Calculated properties

We ran r²SCAN on orthorhombic Hf$_3$InN (Cmcm) and found that its electrical resistivity at 300 K is 30.4 μΩ cm.

We ran GGA-PBEsol on orthorhombic Ti$_2$PbSi$_3$ (Pmmn) and found that its electrical resistivity at 300 K is 42.4 μΩ cm.

We ran r²SCAN on cubic ScHf$_6$N$_8$ (Fm$\bar{3}$m) and found that its electrical resistivity at 300 K is 16.5 μΩ cm.

When zirconium thallium carbide MAX phase is calculated with GGA-PBEsol, the electrical resistivity at 300 K is 13.7 μΩ cm.

We ran GGA-PBEsol on hexagonal YAgSn (P6$_3$mc) and found that its electrical resistivity at 300 K is 26.6 μΩ cm.

We ran r²SCAN on monoclinic CoPdAs$_4$ (P2$_1$/c) and found that its electrical resistivity at 300 K is 74.1 μΩ cm.

When Pd5BiSe2 (I4/mmm) is calculated with GGA-PBEsol, the electrical resistivity at 300 K is 48.5 μΩ cm.

When monoclinic Sc$_3$CO$_2$ (C2/c) is calculated with r²SCAN, the electrical resistivity at 300 K is 13.1 μΩ cm.